Calculated properties

According to ωB97X-D3(BJ), gaseous Cu(acac)(py) (name: (acetylacetonato)(pyridine)copper) has a shortest Cu–O bond length (central atom to ligand) of 1.902 Å, a longest Cu(center)–O(ligand) distance of 2.135 Å, a Cu–N distance of 1.943 Å, a minimum bond angle θ(N–Cu–O) of 102 degrees, a largest N–Cu–O bond angle of 163 degrees and a bond angle ∠(O–Cu–O) of 95 degrees.